Compound; Symmetry; Theory; Lowest optical phonon frequency at Γ (imaginary shown as negative) [cm-1]
ScHf₄Rh₅; P4/mmm; PET-MAD-S 1.6 (machine-learned potential); 33.81